First-principles data

Q: What does PET-MAD-S 1.6+D3(BJ) (machine-learned potential) give for ScTeI (Pmmn)?
A: The volume is 33.4 Å³ per atom.

Task: estimate the DFT-r2SCAN result for Co10Ni5Pt (Immm).
Answer: volume 11.0 Å³ per atom

Task: estimate the PET-MAD-S 1.6 (machine-learned potential) result for ZrTi2Te4 (C2/m).
Answer: volume 26.1 Å³ per atom

Task: estimate the DFT-r2SCAN result for Pb2TiSnO6 (P4/mmm).
Answer: volume 12.9 Å³ per atom

Task: estimate the DFT-r2SCAN result for Ca4Bi2O (I4/mmm).
Answer: volume 26.6 Å³ per atom

Q: What does SevenNet-l3i5 (machine-learned potential) give for BaPbZr2O6 (Fm-3m)?
A: The volume is 15.2 Å³ per atom.

Q: What does DFT-r2SCAN give for CsTlF2 (C2/m)?
A: The volume is 24.8 Å³ per atom.

Task: estimate the DFT-r2SCAN result for Ta5Ru7 (P-3m1).
Answer: volume 15.7 Å³ per atom

Q: What does DFT-r2SCAN give for AlTaNbW5 (Pm)?
A: The volume is 16.3 Å³ per atom.

Q: What does DFT-PBEsol give for BeZnS2 (Cm)?
A: The volume is 16.7 Å³ per atom.

Task: estimate the DFT-r2SCAN result for HfZr2Ga2 (P4/mbm).
Answer: volume 19.7 Å³ per atom

Q: What does DFT-HSE06 give for Fr5HF4 (I4/m)?
A: The volume is 30.7 Å³ per atom.